Simulation summary

When a K atom occupying a Ga lattice site in wurtzite GaN (P63mc) (charge +1, spin 3/2, about Cs symmetry, nucleus: Ga with 4 N at 1.93 to 1.95 Å, 1.95 Å from the atom with the most spin, mean of 2 alike) is calculated with PBEsol on HSE06 geometries (remark: a state with opposed spins is lower; the ground state is unsure), the ⁶⁹Ga quadrupole coupling constant is 13.3 MHz and the ∫(ρ↑ − ρ↓) dV over the atom's Voronoi cell is -0.003 electrons.